DFT results

ordered BaMg0.5Zn3.5 in P-4m2 by r²SCAN -> nearest neighbours (Zn–Zn) 2.59 Å, nearest neighbours (Mg–Zn) 2.73 Å, nearest neighbours (Ba–Zn) 3.46 Å
C24H22Na2O12P4 in P-1 by r2SCAN+rVV10 -> energy above hull 111 meV/atom, cohesive energy 5.16 eV/atom, density 1.81 g/cm³
La2Pd3InGa4 in P-4m2 by r²SCAN (remark: metallic, and in good metals electrons carry most of the heat) -> bulk over shear modulus 3.23, longitudinal sound speed 4.15 km/s, transverse sound speed 1.94 km/s, mean sound speed 2.19 km/s, Debye temperature 238 K, minimum lattice thermal conductivity 0.60 W/(m K)
NbSe3 in P21/m by r2SCAN+rVV10 -> states at the Fermi level per eV per atom of its element (Nb 4d) 0.57, states at the Fermi level per eV per atom of its element (Se 4p) 0.18
hexagonal InGaO3 in P63/mmc by GW (G0W0 from r2SCAN) -> theoretical band gap 3.64 eV; vs measured: InGaO3 (β-Ga2O3 type, C2/m): band gap 3.3 eV (approximate)
Ca3Ga4 in Immm by r²SCAN -> resistivity times mean free path along worst axis 44.4 ×10⁻¹⁶ Ω m²
Rb2YNpO6 in Fm-3m by r²SCAN -> nearest neighbours (Np–O) 2.02 Å, nearest neighbours (Y–O) 2.28 Å, nearest neighbours (Rb–O) 3.04 Å
Ra2CuTeO6 in C2/m by r2SCAN+U -> field gradient Vzz (Cu) -18.4 ×10²¹ V/m², field gradient's asymmetry (Cu) 0.02, quadrupole coupling size (Cu) 97.7 MHz, highest NQR line (Cu) 48.8 MHz